Simulation summary

formula  space group  theory  remark  ΔH$_{mix}$ from the Fd$\bar{3}$m end members Ge and C [meV per atom]
Ge$_5$C$_3$  P$\bar{4}$3m, cubic  DFT (r2SCAN)  doubtful: it includes the strain energy of another functional's geometry  574.5